DFT results

* Rb2TaSCl5 in I4mm, Sb substituting for S, 1 in 4: LDA (remark: doubtful: it includes the strain energy of another functional's geometry) ΔE_sub 4.10 eV
* tetragonal tungsten(VI) oxide in P4/ncc, no. 130, Pt_W, on 1 of 8 sublattice sites: r2SCAN (remark: doubtful: the cells may differ in a second way, such as a distortion that only some of them made, so their differences needn't come from the stated change) per-atom volume change ΔV/V0 -0.313 %
* rhombohedral Ir3Co in R-3m, no. 166, (11-20)-oriented surface, 4.0 Å slab: BEEF-vdW magnetic moment per atom 0.40 μB/atom
* orthorhombic BaUSi2O8 in Cmcm, no. 63, O_i^{0}, 24 atoms/cell: SCAN+rVV10 largest local magnetic moment (spin contribution) 1.064 μB
* orthorhombic Ti2N2O in Cmc21, no. 36, (010)-oriented surface, 12.0 Å slab: HSE06 calculated electronic band gap 3.19 eV
* orthorhombic Fe2Pt3 in Fdd2, no. 43: PBEsol density of states within about 0.4 eV of the Fermi energy 0.873 states/eV per atom, spin polarization near the Fermi level -42.85 %, largest local magnetic moment (spin contribution) 3.021 μB
* monoclinic lanthanum oxyorthosilicate in P21/c, no. 14, vanadium on the Si site, on 1 of 4 sublattice sites: r2SCAN+rVV10 (remark: doubtful) calculated largest spacing between adjacent energy levels near the Fermi level 2.764 eV [expt.: La2SiO5 (P21/c): optical gap = 4.94 eV (undoped, indirect Tauc plot, diffuse reflectance)]
* monoclinic In3N2P in Cc, no. 9, Se_P, on 1 of 6 sublattice sites: HSE06 calculated energy gap between occupied and unoccupied states 0.000 eV